DFT results

SrSiO₃ in No. 166 / SevenNet-l3i5+D3(BJ) (machine-learned potential) / elastic stiffness c44: 64.91 GPa / largest normal-mode wavenumber at the simulation cell's Brillouin-zone center: 878.0 1/cm / ν_VRH: 0.212 / v_L (polycrystal): 7.005 km s⁻¹ / polycrystalline shear wave velocity: 4.235 km s⁻¹ / Θ_D (elastic): 634.1 K
wurtzite AlSb in No. 186 / r2SCAN / elastic stiffness c44: 25.88 GPa / ν_VRH: 0.260 / v_L (polycrystal): 4.853 km s⁻¹ / polycrystalline shear wave velocity: 2.763 km s⁻¹ / Θ_D (elastic): 295.8 K; vs measured: AlSb (F-43m): longitudinal speed of sound = 4.91 km/s, transverse speed of sound = 2.84 km/s, Debye temperature = 292 K (referred to 0 K); AlSb (zincblende, F-43m): Poisson's ratio = 0.33
In₂La₃Ge in No. 164 / PET-MAD-S 1.6 (machine-learned potential) / elastic stiffness c44: 14.20 GPa / ν_VRH: 0.394 / v_L (polycrystal): 3.213 km s⁻¹ / polycrystalline shear wave velocity: 1.342 km s⁻¹ / Θ_D (elastic): 147.4 K
AlRu₃Ta₄ in No. 123 / PET-OMAD-S (machine-learned potential) / elastic stiffness c44: 92.90 GPa / ν_VRH: 0.330 / v_L (polycrystal): 4.820 km s⁻¹ / polycrystalline shear wave velocity: 2.430 km s⁻¹ / Θ_D (elastic): 323.5 K
In₂Pd₄La in No. 139 / MACE-MPA-0 (machine-learned potential) / elastic stiffness c44: 28.89 GPa / ν_VRH: 0.345 / v_L (polycrystal): 3.860 km s⁻¹ / polycrystalline shear wave velocity: 1.876 km s⁻¹ / Θ_D (elastic): 231.5 K
MnMg₂Br₆ in No. 162 / rVV10 / elastic stiffness c44: 6.21 GPa / largest normal-mode wavenumber at the simulation cell's Brillouin-zone center: 263.0 1/cm / largest on-site spin moment: 4.507 Bohr magnetons / ν_VRH: 0.285
La2PdN2 in I4/mmm / SevenNet-l3i5 (machine-learned potential) / elastic stiffness c44: 30.94 GPa / ν_VRH: 0.326 / v_L (polycrystal): 4.859 km s⁻¹ / polycrystalline shear wave velocity: 2.470 km s⁻¹ / Θ_D (elastic): 312.4 K
CoHfGe in No. 189 / SevenNet-l3i5 (machine-learned potential) / elastic stiffness c44: 69.43 GPa / largest normal-mode wavenumber at the simulation cell's Brillouin-zone center: 241.7 1/cm / ν_VRH: 0.356 / v_L (polycrystal): 4.588 km s⁻¹ / polycrystalline shear wave velocity: 2.171 km s⁻¹ / Θ_D (elastic): 293.6 K
GaNa₃I₄ in No. 139 / MACE-MPA-0 (machine-learned potential) / elastic stiffness c44: 5.74 GPa / ν_VRH: 0.299 / v_L (polycrystal): 2.663 km s⁻¹ / polycrystalline shear wave velocity: 1.427 km s⁻¹ / Θ_D (elastic): 144.1 K
Cu₈P in No. 139 / SevenNet-0 (machine-learned potential) / elastic stiffness c44: 41.65 GPa / ν_VRH: 0.394 / v_L (polycrystal): 4.581 km s⁻¹ / polycrystalline shear wave velocity: 1.919 km s⁻¹ / Θ_D (elastic): 283.5 K
Mg4Bi2N in I4/mmm / PET-OMat-S (machine-learned potential) / elastic stiffness c44: 20.45 GPa / ν_VRH: 0.317 / v_L (polycrystal): 3.884 km s⁻¹ / polycrystalline shear wave velocity: 2.011 km s⁻¹ / Θ_D (elastic): 243.0 K
Al₂BP₂As in No. 119 / PET-OMAD-S+D3(BJ) (machine-learned potential) / elastic stiffness c44: 56.03 GPa / ν_VRH: 0.295 / Vickers hardness predicted by an empirical model: 7.178 GPa / v_L (polycrystal): 7.152 km s⁻¹ / polycrystalline shear wave velocity: 3.855 km s⁻¹ / Θ_D (elastic): 494.0 K